{"formula": "AgHg2TlS4", "sg": "No. 121", "case": "cadmium substituting for silver, 1 in 4", "xc": "r2SCAN", "cell parameter a [Å]": 5.948, "lattice parameter c [Å]": 11.86, "average distance from the impurity site to the 4 nearest atoms [Å]": 2.562, "volume change per atom [%]": 1.325}
{"formula": "Ti2V2CrC5", "sg": "No. 160", "case": "neutral vanadium-on-chromium antisite, 40-atom cell, from the pure elements", "xc": "MACE-MPA-0 (machine-learned potential)", "formation energy [eV]": -0.7}
{"formula": "Sr3Ag3Zn7Ga", "sg": "No. 2", "case": "middle pair", "xc": "PBEsol", "electronic density of states near the Fermi level (within about 0.4 eV) [states/eV per atom]": 0.443, "pair binding energy (negative = bound) [eV]": 0.020}
{"formula": "Nb4WC2N3", "sg": "No. 187", "case": "hafnium substituting for tungsten, 1 in 4", "xc": "PBEsol", "electronic density of states near the Fermi level (within about 0.4 eV) [states/eV per atom]": 0.356}
{"formula": "Ir4Mg3Si", "sg": "No. 69", "xc": "HSE06", "calculated VBM–CBM gap [eV]": 0.0}
{"formula": "ZnC", "sg": "No. 194", "case": "nickel substituting for zinc, 25% Ni", "xc": "TASK", "electronic density of states near the Fermi level (within about 0.4 eV) [states/eV per atom]": 0.278}
{"formula": "Fe5Ni7", "sg": "No. 12", "case": "(100) face, 15.8 Å film", "xc": "PBEsol", "vacuum work function [eV]": 4.8}
{"formula": "rhombohedral barium bismuthate", "case": "gallium substituting for bismuth (site 1 of 2), 1 in 6", "xc": "r2SCAN", "calculated maximum gap around the Fermi energy [eV]": 0.859, "calculated E_LUMO − E_HOMO [eV]": 0.000}
{"formula": "Mg4IrPtSi2", "sg": "No. 187", "xc": "r2SCAN", "electronic density of states near the Fermi level (within about 0.2 eV) [states/eV per atom]": 0.149}
{"formula": "InGa4As4Sb", "sg": "No. 44", "xc": "PET-OMAD-S (machine-learned potential)", "V/N [Å³/atom]": 25}
{"formula": "LaNb2Al4", "sg": "No. 139", "xc": "HSE06", "electronic density of states near the Fermi level (within about 0.2 eV) [states/eV per atom]": 0.621}
{"formula": "U2N3", "sg": "P-3m1", "case": "(0001) surface, 5.7 Å film", "xc": "MS1", "vacuum work function [eV]": 3.8}